Calculations on rhombohedral ordered In0.6Ga0.4P0.4As0.6 (space group R3m) (+1% biaxial strain in the (0001) plane, other dimensions held) with r²SCAN (remark: doubtful: a control may not isolate what it is meant to, or may not be quite as described) yield a shortest bond length from Ga to its first coordination sphere of 2.455 Å.
With SevenNet-0 (machine-learned potential), we obtain for cubic Cs2AuInBr6 (space group Fm-3m) a V/N of 35.1 Å3/atom.
Calculations on tetragonal FeCo3Ni3Ge (space group P4mm) (-3.6% uniaxial strain along [100]) with PBEsol yield a V/N of 10.7 Å3/atom.
Calculations on trigonal TaSi5C5Sn (space group P3) with PET-OMat-S (machine-learned potential) yield a V/N of 12.4 Å3/atom.
Calculations on orthorhombic AgCu3In2 (space group Amm2) (-1.2% biaxial strain in the (001) plane) with PW91 yield an electronic density of states near the Fermi level (within about 0.2 eV) of 0.241 states/eV per atom.
Calculations on hexagonal LuAuSn (space group P63mc) (at 1.5 GPa) with PBEsol yield a cell parameter a of 4.580 Å, a c lattice constant of 7.170 Å, a mass density of 12.51 g/cm^3, an average distance from each atom to its closest neighbor of 2.801 Å, a shortest bond length from Sn to its first coordination sphere of 2.746 Å and a distance from tin to the furthest atom in its first coordination sphere of 3.291 Å.
Calculations on monoclinic YInSc5N7 (space group Cm) (-2% biaxial strain in the (001) plane) with PBEsol yield an E_strained − E_unstrained of 13.45 meV per atom and a direction-averaged in-plane stress σ_ip (positive for tension) of -9.239 GPa.
With PBE, we obtain for orthorhombic ScCoSn (space group Pnma) a cell parameter a of 6.847 Å, a b-axis length of 4.437 Å and a c lattice constant of 7.237 Å.
With PBE0@PBE, we obtain for orthorhombic ordered W0.75Mo0.25Se2 (space group Pmm2) (+3% biaxial strain in the (010) plane) a calculated energy band gap of 1.81 eV.
With PW91, we obtain for a freestanding sheet of HfTe2 (hafnium(IV) telluride) an electronic density of states near the Fermi level (within about 0.2 eV) of 0.234 states/eV per atom and an average in-plane Young's modulus of the sheet of 44.06 N/m.
Calculations on rhombohedral ScCrO3 (scandium chromite) (space group R3c) (no spin) with PBE yield a V/N of 10.4 Å3/atom.
With PET-OMAD-S (machine-learned potential), we obtain for trigonal Si2CGe (space group P3m1) (+1% biaxial strain in the (0001) plane) an E_strained − E_unstrained of 1.514 meV per atom and a direction-averaged in-plane stress σ_ip (positive for tension) of 1.471 GPa.